First-principles data

compound, case, functional, d(H–As) at the TS (bond formed) [Å], d(N–Ga) at the TS (bond formed) [Å], d(H–N) at the TS (bond cleaved) [Å], "lower bound on ν‡ (imaginary mode, absolute value) [cm^-1]"
clean GaAs(110), "reaction NH3 → NH2* + H* (dissociative adsorption), 1.35 nm² surface cell", r²SCAN+rVV10, 1.69, 1.89, 1.56, 829